Simulation summary

1. Ba$_4$GaTaO$_8$ in Cmmm: DFT-HSE06 atomic volume 15.6 Å³ per atom
2. Ag$_2$GaAlTe$_4$ in I-4: PBEsol, with HSE06's band energies share of electron resistivity from LA and TA phonon scattering (nearest 5%) 5 %, electron transport relaxation time τ$_e$ 130 fs, electron mobility along the highest-mobility axis (full matrix elements) 1700 cm2/V·s, thermopower magnitude at an electron density of 10¹⁸ cm⁻³ from the same model 210 uV/K, electron density-of-states effective mass (HSE06) 0.12 m_0, basal-plane electron mobility (tetragonal, trigonal or hexagonal crystal) 1600 cm2/V·s